Simulation summary

With CCSD(T)//ωB97X-D3(BJ), we obtain for the gas-phase dissociative ionization e⁻ + RuCp2 → RuCp⁺ + Cp + 2 e⁻ (remark: not checked against measurements) a thermodynamic threshold (T = 0 K) of 11.92 eV.
Calculations on an O atom (neighbours Ga at 1.88 Å (which has 5 O), Ga at 1.91 Å (5 O), In at 2.14 Å (4 O)) in amorphous In-Ga oxide (In:Ga = 1:5) (defect-free, quenched sample 7, 1 eV broadening, energy scale calibrated to ZnO's measured peak) with r2SCAN with half a core hole (remark: not checked against measurements; a learned potential made the glass) yield an O K-edge XANES peak height (absolute cross section, peak 1 of 3) of 1.38 Mb, a maximum cross-section σ_max of O K-edge absorption peak 2 of 3 of 0.61 Mb and a σ_peak (O K-edge XAS, peak 3 of 3) of 0.51 Mb.
Calculations on the first transition state in the aqueous cleavage of the Si-N bond of SiH(OH)2-NHSiH3 (a cluster model of silicon nitride) by two HF (3 further explicit waters, etchant at 1 mol/L, its parts already together, associative path; at this point: Si-F forms) with ωB97M-V/SMD//B3LYP-D4 yield a Si–N(leaving group) Wiberg bond index of 0.54, a partial charge on the central Si from IAO population analysis of 1.62 e, a charge of the departing N atom in the intrinsic atomic orbital basis of -0.96 e and a Wiberg bond index of the forming Si–F bond of 0.12.
With HSE06, we obtain for polar orthorhombic (space group No. 29) ZrO2 co-substituted with La (3.12% of cation sites) and Sc (3.12% of cation sites) plus compensating O-site vacancies (1.56% of O sites) (zero stress, single Zr30LaScO63 SQS, single domain, axis 1 ∥ long axis, axis 3 ∥ P (fluorite reference)) (remark: not checked against measurements) a d33 of -1.6 pm/V, a d31 of -3.8 pm/V, a d32 of -3.2 pm/V, a d15 of -4.5 pm/V, a d24 of 6.7 pm/V and a substrate-clamped piezoelectric response d33,f along c of -3.61 pm/V.
Calculations on the reaction InCH3(g) + H* → InH(CH3)* (insertion in a surface bond) at a surface Al atom on AlN(0001) with adsorbed H (fractional H surface coverage 0.75, slab supercell with 1.00 nm² surface area per side) with ωB97M-V//r2SCAN+rVV10 (remark: not checked against measurements; a lower path may exist) yield an Ea from the adsorbed state of 1.85 eV and a transition-state energy relative to the separated reactants of -0.77 eV.
With DD-RSH-CAM, we obtain for Sr on B's site in zinc-blende BP (space group F-43m) a nearest-neighbour Sr–P distance, charge state +1 of 2.45 angstrom, a distance of the Sr atom from the lattice site, charge +1 of 0.86 angstrom, a nearest-neighbour Sr–P distance, charge state 0 of 2.48 angstrom, a distance of the Sr atom from the lattice site, charge 0 of 0.86 angstrom, a nearest-neighbour Sr–P distance, charge state -1 of 2.53 angstrom and a distance of the Sr atom from the lattice site, charge -1 of 0.85 angstrom.
Calculations on an oxygen divacancy in zircon-type ZrSiO4 (charge -1, spin 1/2, about C2 symmetry, nucleus: Zr with 6 O at 2.23 to 2.32 Å, with the most spin) with r2SCAN on HSE06 geometries (remark: hardly checked against measurements for such a metal; this charge is never the stable one; much of the isotropic part may be the PAW potential's error; the isotropic part is numerically unsure by about 3 MHz; the orbital term is left out, and may be large; the isotropic part lacks core polarization; in a test radical the isotropic part was over 25% off the all-electron value) yield an isotropic ⁹¹Zr HFCC of 121 MHz.
Calculations on a regular Si-Si bond near the interface of SiO2 on Si(001) (model 3) (1.6 Å into the Si from interface 1, total charge 0, reaction: Si-Si + HCl → Si-Cl + H-Si) with HSE06 (remark: one path at one site in one model; not checked against measurements) yield an energy difference between final and initial states, E_f − Ei of 0.50 eV.
With HSE06 on r2SCAN geometries, we obtain for a Ga atom (with a share of the trapped electrons; neighbours O at 1.88, 1.95 and 1.97 Å; nearest metal Zn at 2.40 Å; 5.83 Å from the defect) at interstitial H (charge -1; as a hydroxyl; nearest metals Zn at 2.2 Å, Zn at 2.4 Å, Zn at 2.5 Å, Zn at 2.6 Å and Zn at 2.7 Å) in amorphous oxide of Ga and Zn in the atomic ratio 1:2 (remark: such values missed their lab check; a learned potential made the glass; metals trap two of the electrons, and in HSE06 such forms are almost never as stable as charge +1; includes a lasting rearrangement of the glass) a ⁷¹Ga quadrupole coupling constant (C_Q) of -32.6 MHz and an asymmetry parameter η of the electric field gradient tensor of 0.50.
Calculations on Li on Ga's site next to S on N's site in wurtzite GaN (space group P63mc) (net spin 1 μB at charge 0 and 0 μB at charge -1) with HSE06 (remark: from an extrapolated curve; such barriers missed their lab check, and real ones can be far lower) yield a Marcus barrier for electron capture in charge state 0 of 1.19 eV, a classical hole capture barrier at charge -1 from the configuration coordinate diagram of 0.02 eV and a hole capture barrier from Marcus theory (initial charge state -1) of 0.01 eV.
With PBEsol on r2SCAN geometries, we obtain for a Pd-for-P substitution in MoP (space group P-6m2) (remark: not checked against measurements) a dissolution energy of Pd with elemental bulk Pd and P as reference states of 3.25 eV.
With RPBE, we obtain for the Σ7 (0001) twist grain boundary in hcp Hf (remark: the same calculation in r2SCAN missed its lab check) an EGB of 0.412 J/m^2.
With PBEsol, we obtain for diffusion of the pair of substitutional W and a vacancy on Al sites along the Σ5 (310)[001] symmetric tilt grain boundary in L12 Al3Sc (remark: not checked against measurements) a defect segregation energy with respect to bulk Al3Sc (negative = bound) of -2.46 eV.
With PBEsol ΔSCF on HSE06 geometries, we obtain for an Al atom (bonded to 5 O at 1.82 to 2.05 Å; 2.2 Å from the defect's centre; 2.1 Å into the amorphous Al2O3 from the interface at the Ga face (0001) of GaN) at an O vacancy (charge 0; 1.1 Å into the amorphous Al2O3 from the interface at the Ga face (0001) of GaN) in a stack of Al2O3 on (0001)-oriented GaN (remark: atoms' shifts narrowly missed their lab check; one small model of the interface; the glass has partly ordered; the frozen core made Al's shifts 12% off in test molecules) a XPS binding-energy shift of Al 2p from the same atom's defect-free value of -0.06 eV, an initial-state part of the defect-induced Al 2p BE shift (same atom, with vs. without the defect) of 0.09 eV and an Al 2p chemical shift due to final-state effects, relative to the same atom in the defect-free system of -0.15 eV.
Calculations on dissociation of adsorbed SiH3Cl into SiH2Cl* and H* on Si-terminated MoSi2(112) (tetragonal phase) bearing 9.7 CO per nm² (simulation cell of 1.24 nm² in the surface plane) with optB88-vdW//rev-vdW-DF2 (remark: the same calculation in rev-vdW-DF2 missed its lab check on clean surfaces' barriers; the layer has a lower arrangement that the search missed; the surface itself rearranges; counts from the reactant's rearranged layer; the top may be too high, as its layer is in a higher form than the reactant's; may include a further rebuilding of the surface; the top lies below the separated reactants or products) yield a TS energy vs. gas-phase reactant of 0.94 eV and a transition-state destabilization relative to the clean surface, both energies referenced to the gas (positive = less stable) of 0.93 eV.
With HSE06 on r2SCAN+rVV10 geometries, we obtain for vacancy-compensated Ho-doped Pca2₁ Hf0.5Zr0.5O2, Ho on 6.25% of cation sites and vacancies on 1.56% of O sites (fully relaxed, one Hf15Zr15Ho2O63 SQS, uniform switching through the tetragonal P4_2/nmc structure) (remark: not checked against measurements) a ferroelectric switching barrier of 45.2 meV per formula unit.